Computed values

| Crystal | Case | Theory | Remark | Binding energy of Cl relative to a free Cl atom (positive if bound), charge state +1 before and after binding [eV] | BE w.r.t. free Cl atom (positive = bound, E_F at GaN CB edge) [eV] |
|---|---|---|---|---|---|
| V_N–Cl pair near the SiO₂/GaN(11̄00) heterointerface | 0.5 Å from interface 1 on the GaN side | HISS | one site in one model; includes a wider rearrangement of the stack; its depth differs with its charge; not checked against measurements | 1.36 | 2.49 |